Calculated properties

Compound & Space group & System & Method & Remark & Result \\
\hline
Ba$_2$Cd$_3$Bi$_4$ & Cmce, #64 & at the r2SCAN equilibrium geometry, lattice constants ordered a < c < b & HSE06 + Boltzmann transport with a constant mean free path & the same calculation in r2SCAN missed its lab check; without dispersion, so weakly bound layers or chains may lie too far apart; the mean Hall coefficient's sign depends on the scattering that is assumed; may not be converged; so anisotropic that a polycrystal's value can lie far from the mean & weak-field ordinary Hall coefficient at 295 K with the magnetic field along the a axis 27.7 ×10⁻¹⁰ m³/C; low-field Hall coefficient R$_0$ for H ∥ b at T = 295 K 5.67 ×10⁻¹⁰ m³/C; ordinary Hall resistivity per unit field ρ$_H$/B at 295 K for weak B along c (negative for electron-like conduction) 4.13 ×10⁻¹⁰ m³/C; 295 K ordinary Hall coeff. (low field, avg. over directions, − for electrons, + for holes) 12.5 ×10⁻¹⁰ m³/C \\
pyrite-type AuSb$_2$ & - & r2SCAN-relaxed structure & PBEsol + Boltzmann transport with a constant relaxation time & the same calculation in r2SCAN missed its lab check on Hall coefficients for a constant mean free path & ordinary low-field Hall coefficient R$_H$ at 295 K (negative for electrons) -2.72 ×10⁻¹⁰ m³/C \\
C14 HfOs$_2$ & - & r2SCAN-relaxed structure & r2SCAN + spin-orbit coupling + Boltzmann transport with a constant relaxation time & the same calculation in r2SCAN missed its lab check on Hall coefficients for a constant mean free path & weak-field ordinary Hall coefficient at 295 K with the magnetic field along the a axis 0.680 ×10⁻¹⁰ m³/C; ordinary Hall resistivity per unit field ρ$_H$/B at 295 K for weak B along c (negative for electron-like conduction) -6.63 ×10⁻¹⁰ m³/C; 295 K ordinary Hall coeff. (low field, avg. over directions, − for electrons, + for holes) -1.75 ×10⁻¹⁰ m³/C \\
Hg3Tl & Pm-3m & - & RPBE + Boltzmann transport with electron-phonon scattering & the same calculation in r2SCAN missed its lab check on Hall coefficients for a constant mean free path; the phonons aren't converged & ordinary low-field Hall coefficient R$_H$ at 295 K (negative for electrons) -6.81 ×10⁻¹⁰ m³/C; phonon-limited Hall mobility μ$_H$ at 295 K 9.5 cm² V⁻¹ s⁻¹ \\
ullmannite-type PdSbS & P2$_1$3, #198 & r2SCAN-relaxed structure & HSE06 + Boltzmann transport with a constant mean free path & the same calculation in r2SCAN missed its lab check; the mean Hall coefficient's sign depends on the scattering that is assumed & ordinary low-field Hall coefficient R$_H$ at 295 K (negative for electrons) 10.0 ×10⁻¹⁰ m³/C \\
Na$_2$Ca$_2$Ta$_3$O$_{10}$ & I4/mmm, #139 & r2SCAN-relaxed structure & LAK + Boltzmann transport with a constant relaxation time & the same calculation in r2SCAN missed its lab check on Hall coefficients for a constant mean free path; the mean Hall coefficient's sign depends on the scattering that is assumed; may not be converged; so anisotropic that a polycrystal's value can lie far from the mean; numerically unsure, as it hardly conducts in one direction & weak-field ordinary Hall coefficient at 295 K with the magnetic field along the a axis 22.3 ×10⁻¹⁰ m³/C; ordinary Hall resistivity per unit field ρ$_H$/B at 295 K for weak B along c (negative for electron-like conduction) -14.3 ×10⁻¹⁰ m³/C; 295 K ordinary Hall coeff. (low field, avg. over directions, − for electrons, + for holes) 10.1 ×10⁻¹⁰ m³/C \\
Nb$_5$Te$_4$ & I4/m, #87 & r2SCAN-relaxed structure & r2SCAN + spin-orbit coupling + Boltzmann transport with a constant mean free path & the same calculation in r2SCAN missed its lab check; the mean Hall coefficient's sign depends on the scattering that is assumed & weak-field ordinary Hall coefficient at 295 K with the magnetic field along the a axis 0.551 ×10⁻¹⁰ m³/C; ordinary Hall resistivity per unit field ρ$_H$/B at 295 K for weak B along c (negative for electron-like conduction) 0.312 ×10⁻¹⁰ m³/C; 295 K ordinary Hall coeff. (low field, avg. over directions, − for electrons, + for holes) 0.471 ×10⁻¹⁰ m³/C \\
PdCd & P4/mmm, #123 & r2SCAN-relaxed structure & r2SCAN + Boltzmann transport with a constant mean free path & this method missed its lab check; the mean Hall coefficient's sign depends on the scattering that is assumed; the bands' parts of the mean Hall coefficient nearly cancel, so unequal scattering could change even its sign & weak-field ordinary Hall coefficient at 295 K with the magnetic field along the a axis -0.440 ×10⁻¹⁰ m³/C; ordinary Hall resistivity per unit field ρ$_H$/B at 295 K for weak B along c (negative for electron-like conduction) 0.817 ×10⁻¹⁰ m³/C; 295 K ordinary Hall coeff. (low field, avg. over directions, − for electrons, + for holes) -0.021 ×10⁻¹⁰ m³/C \\